Computed values

Formula & Functional & Ge-Si bond length to the leaving ligand in the reactant [Å] & Total Wiberg-Mayer bond order to the leaving ligand & Relaxed force constant (1/compliance constant) of the scissile bond [N/m] & QTAIM charge of the leaving ligand in the reactant [e] & Unrelaxed electronic dissociation energy [kJ mol⁻¹] \\
\hline
the gas-phase reaction Ge(SiH3)Cl3 → GeCl3 + SiH3 & PBE0-D3(BJ) & 2.377 & 0.89 & 160 & 0.51 & 295 \\